Computed values

## underdense amorphous InGaZnO4 of density 5.24 g/cm³, O atom (bonded to 2 Ga and 2 Zn; 3.72 Å from the defect) at interstitial H (charge +1; as a hydroxyl; nearest metals Ga at 2.4 Å, Zn at 2.4 Å, In at 3.1 Å, Ga at 3.3 Å and Ga at 3.3 Å)
DFT-r2SCAN results
remark: such values missed their lab check; a learned potential made the glass
nuclear quadrupole coupling constant C_Q of ¹⁷O: 3.71 MHz
quadrupolar asymmetry: 0.28